First-principles data

Within RPBE//rev-vdW-DF2, the Ti(HBr)NBr₃* fragmentation step giving TiNBr₃* + HBr* on a TiN(100) slab with an N/Ti mixed termination (remark: freeing the products takes more than this barrier; only an estimate, as no saddle converged; a reactant or product has no intact minimum; the top lies below the separated reactants or products) is found to have an activation energy from the adsorbed reactant of -0.04 eV. a (111)-cut slab of r-phase (R3) HfO₂ with 5 cationic layers and vacuum on both sides (indexed on a 5.1 × 5.1 × 5.1 Å cell, with 1 × (OH⁻ added on the positive face and H⁺ added on the negative face) per 44 Å² cell, faces named by its polarization as cut) was studied in LDA on r2SCAN+rVV10 geometries (remark: not checked against measurements; the film left that phase as it relaxed, and what it became depends on the search), where its slab energy in excess of the bulk crystal and free H₂O at 0 K, divided by the total area of both surfaces equals 0.665 J m⁻² and its E_rel w.r.t. monoclinic P21/c bulk and H₂O(g) at 0 K equals 365.6 meV per cation.